PBEsol+DMFT gives La2FeZnO6 [R-3] a long-time d-shell moment in the paramagnet (maximum over sites) of 3.909 μB and a largest instantaneous d-shell moment m_inst of 4.045 μB. HSE06 predicts that KAgF6 (11-20) [R-3m, No. 166] (thickness t = 7.7 Å) has a computed E_g^dir of 3.782 eV. HSE06 gives Pd substituting for Cr in Cr3Si [Pm-3n] (1 in 24) an average DOS within approximately ±0.4 eV of the Fermi level of 0.504 states/eV per atom. HSE06 predicts that CuBSTe [I212121, No. 24] has a bulk elastic modulus of 82 GPa. DD-PBE0 gives an Ag-for-Zn substitution (AgZn) in Mg2CdZnO4 [P-4m2, No. 115] (site fraction 1/8) a computed electronic gap between occupied and empty levels of 2.340 eV, a total spin moment m_s of the cell of 1 μB and a highest spin magnetic moment among all atomic sites of 0.423 μB. SevenNet-0 (machine-learned potential) predicts that AlNbO4 [C2/c, No. 15] has a Hill shear modulus of 92.98 GPa, a modulus of elasticity (Hill average) of 243.8 GPa, a VRH Poisson's ratio of 0.311, a polycrystalline longitudinal sound velocity of 8.075 km/s, a polycrystalline transverse sound velocity of 4.227 km/s and a Θ_D (elastic) of 658.3 K. TPSS gives GeSi7 [P2/c] a computed largest eigenvalue gap in the neighborhood of the Fermi level of 0.627 eV and a computed electronic gap between occupied and empty levels of 0.627 eV. mBEEF predicts that neutral interstitial C (C_i) in Si8C7Ge [F-43m, No. 216] (64-atom supercell) has a total spin moment m_s of the cell of 2 μB and a highest spin magnetic moment among all atomic sites of 0.382 μB.